First-principles data

1. InAlGaN3 (Pmm2), 1 + 1 superlattice: r²SCAN+rVV10 directional harmonic mean hole mass ⟨1/m_h*⟩⁻¹ 0.534 m₀
2. Cu₂NiCoTi₄ (P2₁/m), (2+2) SL: DFT-PBE magnetic moment per atom 0.14 Bohr magnetons per atom
3. MoTiSSe₂Te (Pm), (1+1) SL: r²SCAN+D3(BJ) density of electronic states g(E) within roughly 0.4 eV on either side of the Fermi level 0.302 states/eV per atom
4. InS, sheet, two layers, parallel, S over S: DFT-HSE06 theoretical band gap E_g 2.47 eV
5. Tl₂TeCl₆ (Fm3̄m): DFT-HSE06 theoretical band gap E_g 3.09 eV
6. GeSSe, 2D slab, two monolayers stacked with a 180° twist, selenium above selenium: r²SCAN+D3(BJ) (remark: doubtful) ionization potential (IP) 6.33 eV
7. MgCl2, sheet, two layers, turned 180°, Cl over Cl: r²SCAN+D4 theoretical band gap E_g 6.80 eV
8. CoNiGeSi (Pmm2): DFT-r2SCAN V/N 11.9 Å^3/atom